Computed values

compound & system & functional & remark & result \\
\hline
one chlorine atom introduced into the amorphous TaN structure & in one cell, at the most stable site, with nearby atoms Ta 2.37, Ta 2.46, Ta 2.55, N 2.64, N 2.68 Å away, without zero-point energy & r2SCAN meta-GGA & not checked against measurements; the glass itself settled at a site, which makes this unsure; a most stable site has a host atom moved to another place, and a lower one may have been missed; a learned potential made the glass & energy of solution per solute atom at the most favorable site with respect to gas-phase Cl₂ -0.38 eV \\
one oxygen atom introduced into the amorphous W₃₆Si₁₄N₅₀ structure & in one cell, at the most stable site, with nearby atoms Si 1.60, Si 1.65, W 2.65 Å away, without zero-point energy & RPBE on rescaled r2SCAN geometries & not checked against measurements; a learned potential made the glass & ΔE_sol per atom from triplet O₂(g) at the lowest-energy site -3.49 eV \\
one hydrogen atom introduced into the amorphous WSi₂ structure & in one cell, at the most stable site, with nearby atoms W 1.84, W 1.92, Si 2.27 Å away, without zero-point energy & RPBE on rescaled r2SCAN geometries & not checked against measurements; a cell of the glass isn't fully settled; a learned potential made the glass & energy of solution per solute atom at the most favorable site with respect to gas-phase H₂ 0.22 eV \\
one boron atom introduced into the amorphous Ta₂N structure & in one cell, at the most stable site, with nearby atoms Ta 2.18, Ta 2.21, Ta 2.29, Ta 2.33, Ta 2.40, Ta 2.62 Å away, without zero-point energy & r2SCAN meta-GGA & not checked against measurements; a learned potential made the glass & solution energy at the most stable site (per atom, from α-rhombohedral B) -1.11 eV \\
an extra C atom in amorphous Ta2N & mean over cells, without zero-point energy & RPBE on rescaled r2SCAN geometries & not checked against measurements; a learned potential made the glass & solution energy at the most stable site (per atom, from diamond) -1.18 eV \\
one chlorine atom introduced into the amorphous Ti₃₅Si₂₂N₄₃ structure & in one cell, at the most stable site, with nearby atoms Ti 2.51, Ti 2.56, Ti 2.70, Ti 3.05, Ti 3.09 Å away, without zero-point energy & PBEsol on rescaled r2SCAN geometries & not checked against measurements; the glass itself settled at a site, which makes this unsure; a most stable site has a host atom moved to another place, and a lower one may have been missed; a learned potential made the glass & energy of solution per solute atom at the most favorable site with respect to gas-phase Cl₂ -2.66 eV \\
an extra O atom in amorphous Ta75Si25 & in one cell, at the most stable site, with nearby atoms Ta 2.13, Ta 2.17, Ta 2.19, Ta 2.21, Ta 2.22, Ta 2.47 Å away, without zero-point energy & PBEsol on rescaled r2SCAN geometries & not checked against measurements; a learned potential made the glass & ΔE_sol per atom from triplet O₂(g) at the lowest-energy site -4.08 eV \\
one hydrogen atom introduced into the amorphous Ta₃₆Si₁₄N₅₀ structure & in one cell, at the most stable site, with nearby atoms Si 1.63, Ta 1.89, N 2.46 Å away, without zero-point energy & RPBE on rescaled r2SCAN geometries & not checked against measurements; a cell of the glass isn't fully settled; a learned potential made the glass & energy of solution per solute atom at the most favorable site with respect to gas-phase H₂ 0.02 eV \\